Simulation summary

Compound	Symmetry	System	Theory	Result
tantalum (Ta)	P4₂/mnm, no. 136	Li_Ta, most stable of the symmetry-inequivalent sites	r2SCAN	net Bader charge of lithium 0.81 e; atomic magnetic moment of lithium 0 Bohr magnetons; relaxation volume -5.7 Å³; nearest Li–Ta separation 2.68 Å
aluminum nitride (AlN)	-	Li_Al–Ga_Al complex, charge -2, atom: Li with 4 N at 2.01 to 2.06 Å, part of the defect	r2SCAN	ground-state Bader charge of Li 0.83 e
monoclinic hafnium oxide	-	Liᵢ–Ba_Hf complex, charge -1, atom: Li with 5 O at 1.83 to 2.27 Å and 4 Hf at 2.62 to 2.78 Å, part of the defect	r2SCAN	ground-state Bader charge of Li 0.82 e